Relaxed structures from a DFT study of Pt on Si's site next to S on Si's site in Si (Fd-3m)

They can include metastable forms and reference structures, such as a clean host or a free molecule. Learned potentials proposed many of the starting structures, and made any amorphous part.

A periodic cell (PtSSi254, charge +1, net moment 1 μB), relaxed in DD-r2SCAN (8.5% exact exchange):
256
Lattice="-10.8755 10.8755 10.8755 10.8755 -10.8755 10.8755 10.8755 10.8755 -10.8755" pbc="T T T"
Si 8.171 10.875 -8.159
Si 9.515 6.797 -6.799
Si 14.949 6.798 -6.8
Si 6.814 9.519 -6.798
Si 10.874 5.436 -5.438
Si 8.161 8.152 -5.432
Si 8.158 13.59 -5.439
Si 9.513 4.078 -4.078
Si 6.795 6.799 -4.073
Si 12.231 6.802 -4.082
Si 4.068 9.496 -4.06
Si 9.517 9.516 -4.076
Si 6.778 12.235 -4.096
Si 5.437 2.723 -2.72
Si 2.718 5.437 -2.709
Si 8.157 5.435 -2.717
Si 13.597 5.446 -2.728
Si 5.45 8.154 -2.704
Si 10.875 8.155 -2.714
Si 2.727 10.866 -2.705
Si 8.146 10.874 -2.728
Si 5.433 13.585 -2.719
Si 4.075 1.362 -1.362
Si 1.36 4.076 -1.353
Si 6.799 4.076 -1.357
Si 12.228 4.092 -1.377
Si 4.08 6.796 -1.355
Si 9.515 6.794 -1.356
Si 1.356 9.509 -1.352
Si 4.078 12.232 -1.35
Si 9.508 12.239 -1.365
Si 6.794 14.952 -1.362
Si 4.075 17.659 -1.373
Si 9.533 1.36 -1.341
Si 6.804 9.516 -1.349
Si 2.719 2.717 0.003
Si 8.156 2.71 0.005
Si 13.636 2.756 -0.044
Si 0.005 5.436 0.008
Si 5.441 5.434 0.004
Si 10.878 5.432 0.005
Si 2.722 8.155 0.005
Si 8.163 8.154 0.007
Si 0 10.874 0.004
Si 5.442 10.874 0.006
Si 2.717 13.592 0.002
Si 5.433 16.31 -0.004
Si 2.718 19.023 -0.009
Si 12.262 1.412 1.289
Si 17.71 1.369 1.347
Si 14.964 4.106 1.349
Si 1.359 17.664 1.35
Si 1.361 1.357 1.361
Si 6.789 1.355 1.36
Si 9.538 4.046 1.359
Si -1.35 4.08 1.365
Si 4.079 4.077 1.362
Si 1.362 6.798 1.364
Si 6.81 6.783 1.362
Si 12.232 6.799 1.36
Si -1.362 9.52 1.364
Si 4.084 9.512 1.363
Si 9.519 9.517 1.362
Si 1.355 12.236 1.362
Si 6.8 12.238 1.362
Si 4.076 14.953 1.359
Si -1.352 20.388 1.355
S 13.75 0.145 2.562
Si 2.719 -0.002 2.719
Si 8.144 -0.011 2.711
Si 0.005 2.717 2.723
Si 5.436 2.716 2.72
Si 10.9 2.678 2.749
Si 16.356 2.756 2.677
Si -2.71 5.446 2.716
Si 2.721 5.436 2.721
Si 8.174 5.416 2.722
Si 13.595 5.443 2.717
Si 5.447 8.147 2.72
Si 0 8.159 2.719
Si 10.875 8.157 2.722
Si 2.718 10.874 2.718
Si 8.159 10.877 2.72
Si -0.009 13.6 2.718
Si 5.434 13.593 2.718
Si 2.716 16.312 2.717
Si 0.003 19.027 2.716
Si 10.832 -2.651 2.817
Si 16.287 -2.694 2.751
Pt 12.344 -1.294 3.968
Si 9.494 -4.082 4.091
Si 14.883 -4.018 4.105
Si 1.359 -1.359 4.078
Si 6.79 -1.367 4.081
Si 9.557 1.271 4.083
Si -1.352 1.359 4.082
Si 4.076 1.361 4.083
Si 15.023 1.412 4.051
Si -4.061 4.092 4.085
Si 1.362 4.079 4.082
Si 6.816 4.052 4.079
Si 12.238 4.081 4.075
Si -1.356 6.802 4.082
Si 4.088 6.788 4.079
Si 9.518 6.792 4.079
Si -4.081 9.52 4.081
Si 1.36 9.516 4.078
Si 6.801 9.513 4.076
Si -1.37 12.244 4.078
Si 4.076 12.232 4.076
Si 1.355 14.954 4.075
Si 6.791 14.952 4.077
Si 10.866 -5.432 5.446
Si 16.285 -5.403 5.441
Si 2.718 -2.716 5.437
Si 8.129 -2.738 5.449
Si 10.912 -0.177 5.407
Si 0.003 0.001 5.444
Si 5.434 -0.002 5.437
Si 16.292 -0.037 5.424
Si 2.72 2.724 5.446
Si 8.186 2.68 5.432
Si 13.564 2.679 5.413
Si -0.001 5.436 5.439
Si 5.45 5.423 5.438
Si 10.873 5.432 5.44
Si 16.308 5.432 5.435
Si -2.724 8.155 5.437
Si 2.722 8.151 5.434
Si 8.157 8.153 5.438
Si 13.59 8.157 5.438
Si -5.436 10.879 5.442
Si -0.007 10.877 5.434
Si 5.44 10.874 5.432
Si -2.732 13.608 5.438
Si 2.715 13.593 5.432
Si 5.43 16.312 5.433
Si 13.491 -2.647 5.483
Si 9.514 -6.798 6.799
Si 14.949 -6.788 6.798
Si 6.776 -4.087 6.807
Si 12.22 -4.082 6.819
Si 4.074 -1.355 6.799
Si 9.503 -1.404 6.81
Si 12.23 1.274 6.759
Si 1.359 1.368 6.806
Si 6.802 1.35 6.795
Si 14.954 4.046 6.775
Si -1.36 4.078 6.8
Si 4.081 4.085 6.808
Si 9.521 4.058 6.792
Si -4.083 6.794 6.797
Si 1.361 6.797 6.797
Si 6.8 6.789 6.797
Si 12.234 6.792 6.795
Si -1.363 9.516 6.796
Si 4.082 9.512 6.789
Si 9.523 9.512 6.789
Si -4.073 12.239 6.805
Si 1.355 12.234 6.789
Si 6.803 12.234 6.785
Si 4.072 14.955 6.787
Si 10.88 2.682 8.129
Si 13.59 5.416 8.139
Si -5.445 8.154 8.15
Si 2.721 10.875 8.141
Si 8.169 10.881 8.144
Si 5.45 13.607 8.135
Si 10.88 -8.153 8.154
Si 8.155 -5.436 8.157
Si 5.43 -2.715 8.16
Si 10.863 -2.739 8.185
Si 2.717 0.005 8.161
Si 8.157 -0.007 8.156
Si 0 2.731 8.168
Si 5.442 2.718 8.156
Si -2.722 5.435 8.156
Si 8.159 5.426 8.153
Si 2.718 5.452 8.172
Si -0.006 8.152 8.151
Si 5.437 8.156 8.155
Si 10.875 8.153 8.156
Si -2.71 10.874 8.167
Si 0 13.59 8.154
Si 6.8 -6.795 9.513
Si 4.072 -4.071 9.516
Si 9.505 -4.088 9.537
Si 1.357 -1.356 9.518
Si 6.794 -1.36 9.519
Si 4.077 1.366 9.519
Si 9.518 1.351 9.511
Si 1.357 4.1 9.536
Si 6.795 4.079 9.518
Si 12.234 4.054 9.498
Si -1.365 6.799 9.517
Si 4.079 6.818 9.539
Si 9.515 6.789 9.513
Si -4.089 9.516 9.509
Si 1.36 9.519 9.498
Si 6.818 9.508 9.494
Si 4.09 12.245 9.478
Si 5.485 10.921 10.827
Si 8.178 -8.145 10.863
Si 5.448 -5.421 10.865
Si 2.715 -2.715 10.878
Si 8.153 -2.715 10.883
Si -0.005 0.004 10.873
Si 5.436 0.004 10.877
Si -2.719 2.723 10.875
Si 2.717 2.729 10.881
Si 8.156 2.718 10.872
Si 5.431 5.441 10.881
Si 10.874 5.424 10.863
Si -0.004 5.47 10.901
Si -2.735 8.154 10.862
Si 2.685 8.181 10.901
Si 8.157 8.156 10.875
Si 0.013 10.838 10.895
Si -10.87 10.874 10.873
Si -5.444 10.874 10.871
Si 6.797 -4.071 12.241
Si 4.076 -1.356 12.236
Si 1.357 1.365 12.234
Si 6.793 1.366 12.236
Si -1.361 4.087 12.239
Si 4.066 4.095 12.246
Si 9.504 4.085 12.232
Si -4.084 6.796 12.232
Si 6.773 6.819 12.233
Si -6.801 9.512 12.229
Si -1.378 9.495 12.244
Si 4.152 9.541 12.16
Si 1.331 6.854 12.301
Si 5.434 -2.715 13.598
Si 2.719 0.005 13.594
Si 8.151 0.005 13.596
Si 0.001 2.726 13.594
Si 5.432 2.73 13.595
Si -2.729 5.436 13.594
Si 2.704 5.462 13.607
Si 8.14 5.453 13.595
Si -5.443 8.155 13.59
Si 4.077 -4.076 14.956
Si 1.361 -1.358 14.952
Si -1.357 1.363 14.951
Si 4.079 1.365 14.956
Si 1.352 4.088 14.961
Si 6.775 4.101 14.956
Si 0.003 0.003 16.31
Si -2.716 2.722 16.308
Si 2.718 2.726 16.312
Si 4.075 -1.358 17.669
Si 1.362 1.363 17.67
Si 2.718 0.001 19.029
Si 1.361 -1.363 20.387
Si -1.348 1.358 20.385

A periodic cell (PtSSi254, charge +2), relaxed in r2SCAN:
256
Lattice="-10.8885 10.8885 10.8885 10.8885 -10.8885 10.8885 10.8885 10.8885 -10.8885" pbc="T T T"
Si 9.531 9.526 -9.527
Si 8.174 10.895 -8.173
Si 9.527 6.806 -6.806
Si 6.815 9.533 -6.81
Si 12.247 9.527 -6.805
Si 8.162 13.608 -5.451
Si 10.887 5.443 -5.443
Si 8.169 8.167 -5.445
Si 9.525 4.084 -4.081
Si 6.804 6.81 -4.088
Si 12.245 6.808 -4.085
Si 9.527 9.528 -4.083
Si 6.78 12.254 -4.108
Si 5.448 2.721 -2.719
Si 10.894 2.72 -2.719
Si 2.729 5.423 -2.701
Si 8.165 5.444 -2.721
Si 13.613 5.45 -2.727
Si 5.426 8.161 -2.741
Si 10.887 8.165 -2.72
Si 2.717 10.884 -2.704
Si 8.148 10.885 -2.741
Si 5.439 13.606 -2.728
Si 4.083 1.361 -1.362
Si 6.808 4.083 -1.36
Si 12.248 4.092 -1.369
Si 4.08 6.806 -1.359
Si 9.525 6.803 -1.361
Si 6.79 9.528 -1.374
Si 4.084 12.252 -1.356
Si 9.515 12.251 -1.372
Si 4.084 17.682 -1.372
Si 9.552 1.365 -1.336
Si 1.356 4.071 -1.349
Si 1.357 9.524 -1.345
Si 5.443 -0.002 0
Si 10.948 -0.002 0.036
Si 16.356 0.042 -0.024
Si 2.725 2.716 0.007
Si 8.172 2.718 0.005
Si 13.652 2.747 -0.024
Si 0.005 5.442 0.011
Si 5.448 5.442 0.001
Si 10.894 5.441 0.003
Si 2.725 8.164 0.008
Si 8.158 8.163 -0.009
Si -0.003 10.893 0.008
Si 5.443 10.887 0.001
Si 10.878 10.887 -0.008
Si 2.719 13.611 0.001
Si 8.163 13.61 -0.004
Si 5.442 16.33 -0.004
Si 2.72 19.046 -0.008
Si 17.725 1.379 1.344
Si 14.988 4.116 1.344
Si 9.547 -1.335 1.388
Si 14.966 -1.216 1.366
Si 1.36 1.358 1.365
Si 6.799 1.363 1.359
Si 12.393 1.357 1.366
Si -1.354 4.085 1.367
Si 4.083 4.084 1.362
Si 9.552 4.059 1.357
Si 1.363 6.806 1.368
Si 6.815 6.794 1.36
Si 12.247 6.81 1.362
Si -1.362 9.531 1.368
Si 4.088 9.525 1.365
Si 9.52 9.527 1.354
Si 6.805 12.249 1.361
Si 1.357 12.255 1.365
Si 4.082 14.973 1.361
Si 1.359 17.687 1.354
Si 16.296 -2.661 2.724
Si 2.72 -0.002 2.724
Si 8.147 -0.004 2.727
Si 0.003 2.722 2.726
Si 5.443 2.723 2.724
Si 10.948 2.687 2.724
Si 16.356 2.747 2.68
Si -2.718 5.45 2.719
Si 2.724 5.443 2.726
Si 8.185 5.427 2.726
Si 13.616 5.453 2.716
Si 0 8.168 2.724
Si 5.452 8.157 2.724
Si 10.883 8.169 2.72
Si -2.725 10.892 2.726
Si 2.719 10.887 2.723
Si 8.164 10.885 2.719
Si -0.01 13.619 2.724
Si 5.437 13.604 2.718
Si 2.718 16.331 2.719
Si 0.001 19.051 2.72
Pt 13.51 -0.1 2.823
Si 14.966 1.357 3.939
Si 9.476 -4.134 4.134
Si 6.788 -1.364 4.087
Si 9.547 1.335 4.058
Si -1.357 1.361 4.085
Si 4.079 1.367 4.086
Si -4.076 4.092 4.084
Si 1.362 4.085 4.086
Si 6.818 4.069 4.083
Si 12.254 4.094 4.078
Si -1.36 6.808 4.087
Si 4.089 6.799 4.084
Si 9.527 6.806 4.083
Si -4.083 9.529 4.086
Si 1.36 9.527 4.085
Si 6.805 9.525 4.082
Si 12.248 9.526 4.084
Si 4.079 12.247 4.083
Si 9.527 12.243 4.08
Si -1.369 12.257 4.084
Si 1.357 14.973 4.082
Si 6.792 14.96 4.088
Si 4.076 17.694 4.08
S 12.088 -1.522 4.244
Si 16.314 -5.425 5.45
Si 2.719 -2.721 5.443
Si 0.001 0.003 5.448
Si 5.435 0.004 5.447
Si 16.296 -0.002 5.384
Si 8.185 2.705 5.45
Si 13.608 2.687 5.384
Si -0.002 5.443 5.445
Si 5.452 5.437 5.448
Si 10.888 5.449 5.444
Si 16.329 5.441 5.438
Si -2.725 8.165 5.445
Si 2.724 8.163 5.442
Si 8.164 8.166 5.446
Si -0.005 10.891 5.442
Si 5.442 10.885 5.44
Si -2.73 13.62 5.448
Si 2.717 13.61 5.44
Si 8.163 13.6 5.438
Si 5.433 16.331 5.438
Si 13.586 -2.804 5.527
Si 8.125 -2.735 5.457
Si 10.805 -0.023 5.527
Si 2.72 2.731 5.454
Si -5.437 10.887 5.454
Si 6.781 -4.097 6.819
Si 4.076 -1.358 6.805
Si 14.944 -1.335 6.785
Si 12.274 1.335 6.785
Si 1.359 1.369 6.812
Si 6.802 1.36 6.805
Si -1.364 4.084 6.807
Si 4.084 4.095 6.817
Si 9.531 4.083 6.801
Si 14.975 4.059 6.78
Si -4.084 6.803 6.807
Si 1.361 6.806 6.805
Si 6.804 6.804 6.808
Si 12.249 6.806 6.805
Si -6.799 9.527 6.812
Si -1.362 9.528 6.805
Si 4.082 9.526 6.801
Si 9.529 9.524 6.803
Si 1.358 12.249 6.801
Si 6.806 12.244 6.797
Si -4.073 12.251 6.817
Si 4.076 14.974 6.797
Si 12.198 -4.134 6.856
Si 9.476 -1.411 6.856
Si 10.882 2.705 8.147
Si 13.606 5.427 8.147
Si 5.456 13.624 8.144
Si 8.163 -5.446 8.169
Si 5.433 -2.716 8.169
Si 10.875 -2.735 8.207
Si 2.718 0.003 8.168
Si 8.144 0.009 8.188
Si -0.004 2.731 8.174
Si 5.442 2.727 8.169
Si -2.724 5.444 8.167
Si 8.165 5.444 8.167
Si 2.717 5.464 8.184
Si -5.436 8.163 8.174
Si 0 8.167 8.163
Si 5.441 8.173 8.17
Si 10.886 8.166 8.168
Si -8.164 10.885 8.168
Si -2.704 10.885 8.184
Si 2.728 10.895 8.158
Si 8.171 10.892 8.161
Si 6.806 -6.803 9.526
Si 4.076 -4.075 9.526
Si 1.357 -1.359 9.527
Si 6.792 -1.365 9.54
Si 4.082 1.362 9.527
Si 9.527 1.36 9.53
Si -4.085 4.083 9.524
Si 1.361 4.097 9.542
Si 6.804 4.087 9.528
Si 12.249 4.069 9.514
Si -1.357 6.81 9.528
Si 9.524 6.804 9.528
Si -9.527 9.525 9.527
Si -4.071 9.528 9.542
Si 1.365 9.533 9.517
Si 6.813 9.527 9.519
Si 4.1 12.267 9.495
Si 9.513 -4.097 9.551
Si 4.086 6.831 9.552
Si 8.188 -8.153 10.876
Si 5.456 -5.421 10.876
Si 2.717 -2.718 10.89
Si 8.163 -2.716 10.899
Si 5.437 0.004 10.895
Si 2.719 2.722 10.889
Si 8.163 2.727 10.89
Si 10.884 5.437 10.88
Si -0.006 5.464 10.906
Si 5.439 5.451 10.893
Si -2.704 8.161 10.906
Si 2.719 8.227 10.925
Si 8.162 8.173 10.891
Si -10.885 10.885 10.89
Si 1.357 1.358 12.244
Si 4.084 4.078 12.248
Si 9.515 4.095 12.248
Si 6.78 6.831 12.246
Si -6.81 9.525 12.244
Si 6.806 -4.075 12.256
Si 4.079 -1.361 12.253
Si 6.805 1.362 12.25
Si -1.361 4.081 12.251
Si -4.086 6.806 12.251
Si 1.386 6.826 12.276
Si 5.442 -2.718 13.615
Si 2.719 -0.001 13.613
Si -0.003 2.714 13.607
Si 5.443 2.722 13.613
Si -2.744 5.423 13.602
Si 2.717 5.426 13.615
Si 8.148 5.464 13.615
Si -0.083 8.084 13.634
Si -5.453 8.164 13.607
Si 4.056 6.826 14.946
Si 4.082 -4.078 14.974
Si 4.088 1.358 14.975
Si 1.357 4.067 14.975
Si 6.79 4.097 14.971
Si 2.724 -2.72 16.337
Si 0 -0.002 16.332
Si 2.725 2.714 16.335
Si -0.014 5.405 16.346
Si 1.363 1.355 17.694
Si -1.376 4.06 17.708
Si 4.081 4.081 17.693
Si 0.005 2.712 19.057
Si -1.354 1.355 20.414

A periodic cell (PtSSi254, charge +1, net moment 1 μB), relaxed in r2SCAN:
256
Lattice="-10.8885 10.8885 10.8885 10.8885 -10.8885 10.8885 10.8885 10.8885 -10.8885" pbc="T T T"
Si 8.181 10.888 -8.169
Si 9.527 6.805 -6.807
Si 14.967 6.806 -6.809
Si 6.822 9.53 -6.806
Si 10.887 5.443 -5.444
Si 8.171 8.162 -5.439
Si 8.168 13.606 -5.445
Si 9.524 4.083 -4.083
Si 6.803 6.807 -4.078
Si 12.245 6.81 -4.087
Si 4.073 9.506 -4.066
Si 9.528 9.527 -4.081
Si 6.786 12.25 -4.101
Si 5.444 2.726 -2.723
Si 2.721 5.443 -2.712
Si 8.167 5.442 -2.72
Si 13.614 5.453 -2.732
Si 5.456 8.164 -2.707
Si 10.888 8.165 -2.718
Si 2.729 10.878 -2.709
Si 8.155 10.887 -2.731
Si 5.439 13.602 -2.722
Si 4.08 1.364 -1.364
Si 1.361 4.081 -1.355
Si 6.807 4.081 -1.359
Si 12.242 4.097 -1.379
Si 4.085 6.804 -1.356
Si 9.527 6.802 -1.357
Si 1.357 9.52 -1.354
Si 6.812 9.528 -1.351
Si 4.083 12.246 -1.353
Si 9.519 12.254 -1.367
Si 6.803 14.97 -1.364
Si 4.08 17.68 -1.374
Si 9.545 1.361 -1.343
Si 2.723 2.72 0.003
Si 8.166 2.713 0.005
Si 13.652 2.759 -0.044
Si 0.004 5.443 0.008
Si 5.447 5.441 0.004
Si 10.891 5.439 0.005
Si 2.725 8.165 0.005
Si 8.173 8.164 0.007
Si 0 10.887 0.004
Si 5.448 10.887 0.006
Si 2.72 13.608 0.002
Si 5.44 16.329 -0.004
Si 2.721 19.046 -0.009
Si 12.276 1.414 1.291
Si 17.731 1.371 1.349
Si 1.363 1.358 1.363
Si 6.798 1.357 1.362
Si -1.352 4.085 1.367
Si 4.084 4.082 1.363
Si 9.549 4.051 1.36
Si 14.982 4.111 1.351
Si 1.364 6.806 1.366
Si 6.818 6.792 1.363
Si 12.247 6.808 1.362
Si -1.364 9.531 1.365
Si 4.088 9.523 1.365
Si 9.53 9.529 1.364
Si 1.356 12.251 1.363
Si 6.808 12.252 1.364
Si 4.081 14.971 1.361
Si 1.36 17.685 1.352
Si -1.354 20.412 1.357
S 13.762 0.14 2.57
Si 2.723 -0.002 2.722
Si 8.154 -0.011 2.714
Si 0.005 2.72 2.726
Si 5.442 2.719 2.724
Si 16.375 2.759 2.681
Si 2.724 5.443 2.724
Si 8.183 5.423 2.725
Si 13.611 5.45 2.721
Si -2.713 5.453 2.719
Si 0 8.169 2.722
Si 5.453 8.157 2.723
Si 10.888 8.167 2.726
Si 2.722 10.887 2.721
Si 8.169 10.89 2.723
Si -0.009 13.616 2.721
Si 5.441 13.609 2.721
Si 2.719 16.332 2.72
Si 0.003 19.05 2.719
Si 10.847 -2.655 2.819
Si 16.306 -2.697 2.754
Si 10.913 2.682 2.752
Pt 12.355 -1.295 3.975
Si 9.506 -4.087 4.094
Si 14.903 -4.025 4.11
Si 1.361 -1.361 4.082
Si 6.798 -1.368 4.086
Si 9.567 1.275 4.088
Si -1.354 1.36 4.087
Si 4.081 1.362 4.087
Si 15.04 1.414 4.057
Si -4.066 4.097 4.09
Si 1.364 4.084 4.087
Si 6.823 4.058 4.083
Si 12.252 4.086 4.08
Si -1.357 6.81 4.087
Si 4.093 6.796 4.083
Si 9.529 6.8 4.083
Si -4.086 9.531 4.086
Si 1.361 9.528 4.083
Si 6.809 9.524 4.081
Si 4.081 12.247 4.081
Si -1.371 12.258 4.083
Si 1.357 14.972 4.08
Si 6.799 14.969 4.082
Si 16.305 -5.411 5.448
Si 2.722 -2.72 5.443
Si 10.923 -0.172 5.415
Si 5.441 -0.002 5.444
Si 16.311 -0.037 5.431
Si 8.194 2.685 5.439
Si 13.58 2.682 5.42
Si -0.001 5.443 5.445
Si 5.456 5.431 5.445
Si 10.886 5.439 5.447
Si 16.327 5.439 5.441
Si -2.727 8.165 5.444
Si 2.725 8.161 5.441
Si 8.167 8.163 5.444
Si 13.606 8.167 5.444
Si -5.442 10.892 5.449
Si -0.007 10.89 5.441
Si 5.446 10.887 5.439
Si -2.735 13.623 5.444
Si 2.718 13.609 5.438
Si 5.437 16.331 5.439
Si 10.879 -5.439 5.452
Si 8.14 -2.741 5.455
Si 13.509 -2.652 5.487
Si 0.003 0.001 5.451
Si 2.723 2.727 5.452
Si 9.525 -6.806 6.807
Si 14.967 -6.797 6.806
Si 6.785 -4.092 6.815
Si 12.236 -4.086 6.826
Si 4.079 -1.357 6.807
Si 9.515 -1.403 6.818
Si 12.245 1.277 6.769
Si 1.361 1.369 6.814
Si 6.81 1.352 6.803
Si -1.362 4.083 6.807
Si 4.086 4.09 6.816
Si 9.532 4.064 6.8
Si 14.972 4.052 6.783
Si -4.088 6.802 6.805
Si 1.362 6.805 6.805
Si 6.808 6.797 6.805
Si 12.249 6.8 6.803
Si -1.364 9.527 6.804
Si 4.087 9.523 6.797
Si 9.534 9.524 6.798
Si 1.357 12.249 6.798
Si 6.811 12.249 6.794
Si -4.078 12.254 6.813
Si 4.077 14.973 6.795
Si 10.893 2.686 8.14
Si 13.607 5.423 8.149
Si 5.457 13.623 8.145
Si 10.893 -8.163 8.163
Si 8.165 -5.442 8.167
Si 5.437 -2.718 8.169
Si 10.877 -2.741 8.194
Si 2.72 0.004 8.171
Si 8.166 -0.007 8.167
Si -0.001 2.734 8.177
Si 5.448 2.721 8.166
Si -2.725 5.442 8.165
Si 8.169 5.433 8.163
Si 2.721 5.459 8.181
Si -5.452 8.164 8.159
Si -0.006 8.162 8.161
Si 5.444 8.166 8.165
Si 10.888 8.163 8.166
Si -2.714 10.887 8.176
Si 2.724 10.888 8.151
Si 8.179 10.894 8.154
Si 0 13.607 8.164
Si 6.808 -6.803 9.524
Si 4.077 -4.076 9.527
Si 9.517 -4.092 9.548
Si 1.358 -1.358 9.529
Si 6.802 -1.362 9.53
Si 4.082 1.367 9.531
Si 9.529 1.352 9.523
Si 1.359 4.104 9.547
Si 6.803 4.084 9.529
Si 12.249 4.059 9.51
Si -1.367 6.807 9.528
Si 4.084 6.826 9.55
Si 9.527 6.798 9.524
Si -4.094 9.528 9.52
Si 1.361 9.53 9.51
Si 6.826 9.52 9.506
Si 4.094 12.259 9.49
Si 5.491 10.933 10.841
Si 8.187 -8.154 10.876
Si 5.454 -5.428 10.878
Si 2.718 -2.718 10.891
Si 8.163 -2.718 10.896
Si -0.005 0.003 10.886
Si 5.442 0.004 10.89
Si -2.722 2.726 10.888
Si 2.72 2.732 10.894
Si 8.166 2.721 10.885
Si 5.438 5.447 10.894
Si 10.887 5.431 10.877
Si -0.004 5.476 10.913
Si -2.738 8.163 10.875
Si 2.689 8.191 10.913
Si 8.167 8.166 10.888
Si -10.883 10.887 10.886
Si -5.45 10.887 10.884
Si 0.013 10.851 10.909
Si 1.358 1.366 12.248
Si 9.516 4.09 12.246
Si -4.088 6.804 12.247
Si 6.782 6.827 12.248
Si -6.809 9.523 12.244
Si 4.157 9.552 12.175
Si 6.805 -4.076 12.255
Si 4.081 -1.358 12.251
Si 6.801 1.367 12.25
Si -1.363 4.091 12.253
Si 4.071 4.099 12.261
Si 1.333 6.861 12.314
Si -1.378 9.505 12.259
Si 5.441 -2.718 13.614
Si 2.722 0.005 13.61
Si 8.161 0.004 13.612
Si 0.001 2.729 13.61
Si 5.438 2.733 13.612
Si -2.733 5.442 13.611
Si 2.708 5.468 13.623
Si 8.15 5.459 13.611
Si -5.449 8.165 13.607
Si 4.082 -4.081 14.974
Si 1.362 -1.359 14.97
Si -1.358 1.364 14.969
Si 4.084 1.366 14.974
Si 1.354 4.093 14.978
Si 6.784 4.105 14.974
Si 0.003 0.003 16.329
Si -2.72 2.725 16.327
Si 2.721 2.729 16.331
Si 4.08 -1.36 17.69
Si 1.363 1.364 17.691
Si 2.721 0.001 19.052
Si 1.363 -1.364 20.412
Si -1.35 1.36 20.409
